Calculated properties

Crystal; Symmetry; Case; Theory; Remark; Specific surface energy [J/m2]
Ca3AuSn3; Imm2; (112) surface; DFT (r2SCAN); -; 0.60
GaAl3N4; Pm; (001) surface; r2SCAN+rVV10; -; 2.37
half-Heusler NbCoSn; -; (100) face, no spin; DFT (r2SCAN); -; 2.44
monoclinic ScSbSe3; P21/m; (001) face; r2SCAN+D4; -; 0.11
monoclinic Hf2TiO6; P21/c; (12-1) face; DFT (r2SCAN); -; 1.44
Al2SiTe; I-42d; (110) surface; DFT (r2SCAN); -; 0.73
Sn5S6; C2/m; (100) surface; r2SCAN+rVV10; -; 0.17
orthorhombic Ca3Pd4As4; Immm; (015) face; DFT (r2SCAN); -; 0.83
Ce2ZrO6; P-3m1; (01-11) surface; DFT (r2SCAN); -; 0.81
orthorhombic YNiGe2; Cmcm; (111) face, no spin; DFT (r2SCAN); -; 1.20
Ba3Fe3NbSi2O14; P321; (11-20) surface; r2SCAN+U; may be polar; 1.03
monoclinic Bi11GaF36; C2; (001) face; DFT (r2SCAN); -; 0.36
tetragonal HfRhCu2; I4/mmm; (110) face; r2SCAN+rVV10; -; 2.46
Y3Pd; Pnma; (110) surface; DFT (r2SCAN); -; 1.12
triclinic Ag2C3Se3; P-1; (121) face; DFT (r2SCAN); -; 0.27
MgSb2O6; P42/mnm; (110) surface; r2SCAN+rVV10; -; 1.62
Co13Ir2; P-1; (1-21) surface; DFT (r2SCAN); -; 2.28
hexagonal LiCu2Sn; P63/mmc; (11-20) face; DFT (PBEsol); -; 1.00
orthorhombic BeSiN2; Pna21; (120) surface; DFT (r2SCAN); -; 2.52
Mg3MoO6; R-3; (21-34) surface; DFT (r2SCAN); -; 1.20
TiFeCoAl; F-43m; (110) surface, no spin; DFT (r2SCAN); -; 2.98
orthorhombic ZrFeSi; Pnma; (201) face; r2SCAN+rVV10; -; 2.78
orthorhombic Ti3Ta2MoB4; Amm2; (011) face; DFT (r2SCAN); -; 3.11
BiPtSe; P213; (210) surface; RPBE; -; 0.33
monoclinic Li4Ni3Ti5O16; Cm; (110) face; r2SCAN+U+rVV10; may be polar; 1.08
Mo7Cr; R-3m; (10-14) surface; DFT (r2SCAN); -; 3.08
tetragonal ordered Ga0.75Al0.25Sb; I-42m; (110) face; DFT (r2SCAN); -; 0.58
monoclinic Pd6PtIn; C2/m; (001) face; DFT (r2SCAN); -; 1.74
monoclinic ordered Sr0.125Ca0.875ZnO2; Cm; (100) face; DFT (r2SCAN); -; 1.05
C15 SrPt2; -; (111) face; DFT (r2SCAN); -; 1.16
cubic ordered Sn0.125Ge0.875; P-43m; (221) face; r2SCAN+rVV10; -; 1.25
Pb3TiO5; P21; (101) surface; DFT (r2SCAN); -; 0.30